First-principles data

Q: What does PBE give for the point defect v_K⁰ in ZnMgK₂F₆ (Fm3̄m) (30-atom cell, μi = μi(pure element))?
A: The ΔEf is 6.25 eV.

Task: estimate the PBE result for the (001) surface of beta-RuP4 (P-1) (11.6 Å film).
Answer: computed bandgap energy 0.24 eV
Experiment gives bulk RuP4 (h, triclinic, P-1) a band gap of 0.64 eV (powder, 400 to 550 K, thermal gap, twice the resistivity activation energy, resistivity vs temperature).

Task: estimate the GLLB-SC result for the (110) surface of Al2PAs (Pmn21) (6.8 Å film).
Answer: computed min. direct gap 3.249 eV

Q: What does PBEsol give for O substituting for N in TiMoN2 (P-6m2) (1 in 18)?
A: The substitutional energy is -0.83 eV.